Computed values

When tetragonal LuSi2NbO8 (No. 82) (on the lattice of ScSi2NbO8) is calculated with r2SCAN, the average nearest-neighbor distance ⟨dNN⟩ is 1.715 Å and the average Lu-site bond length (8 nearest neighbors) is 2.238 Å.
When Ti4SiGe3 (Cm) (on the lattice of Sn4SiGe3) is calculated with r2SCAN, the average nearest-neighbor distance ⟨dNN⟩ is 2.568 Å and the average Ti-site bond length (4 nearest neighbors) is 2.659 Å.
When PtAlF6 (C2/m) (on the lattice of PtInF6) is calculated with r²SCAN+rVV10, the average nearest-neighbor distance ⟨dNN⟩ is 1.896 Å and the average Al-site bond length (6 nearest neighbors) is 1.900 Å.
When Cu2Ag2Zn (I4/mmm) (on the lattice of Pd2Ag2Zn) is calculated with r2SCAN, the average nearest-neighbor distance ⟨dNN⟩ is 2.660 Å and the average Cu-site bond length (13 nearest neighbors) is 2.787 Å.
We ran HSE06 on rhombohedral RbOsF6 (No. 148) (on the lattice of KOsF6) and found that its average nearest-neighbor distance ⟨dNN⟩ is 2.013 Å and its average Rb-site bond length (12 nearest neighbors) is 3.032 Å.
We ran rev-vdW-DF2 on monoclinic AlBN2 (No. 8) (+1% biaxial strain in the (010) plane, other dimensions held) and found that its average nearest-neighbor distance ⟨dNN⟩ is 1.600 Å, its shortest Al nearest-neighbour distance is 1.880 Å and its maximum first-shell bond length around aluminum is 2.147 Å.
We ran r2SCAN on CaScSe2 (R-3m) (on the lattice of CaYSe2) and found that its average nearest-neighbor distance ⟨dNN⟩ is 2.878 Å and its average Sc-site bond length (6 nearest neighbors) is 2.840 Å.
When rhombohedral In4Se3S (No. 160) (+2% biaxial strain in the (0001) plane, other dimensions held) is calculated with r²SCAN+D3(BJ), the average nearest-neighbor distance ⟨dNN⟩ is 2.635 Å, the shortest S nearest-neighbour distance is 2.574 Å and the maximum first-shell bond length around sulfur is 2.574 Å.
We ran r²SCAN+rVV10 on WSnS2Se2 (P-3m1) (on the lattice of VSnS2Se2) and found that its average nearest-neighbor distance ⟨dNN⟩ is 2.558 Å and its average W-site bond length (6 nearest neighbors) is 2.572 Å.
When hexagonal lithium peroxide (No. 194) (+1.5% shear strain between [0001] and [11-20]) is calculated with r2SCAN, the average nearest-neighbor distance ⟨dNN⟩ is 1.778 Å, the shortest O nearest-neighbour distance is 1.528 Å and the maximum first-shell bond length around oxygen is 1.528 Å.
When tetragonal RuPt (No. 123) (on the lattice of FePt) is calculated with r2SCAN, the average nearest-neighbor distance ⟨dNN⟩ is 2.684 Å and the average Ru-site bond length (12 nearest neighbors) is 2.700 Å.
When ScTi5 (P-62m) (on the lattice of ScZr5) is calculated with r2SCAN, the average nearest-neighbor distance ⟨dNN⟩ is 3.099 Å and the average Ti-site bond length (12 nearest neighbors) is 3.213 Å.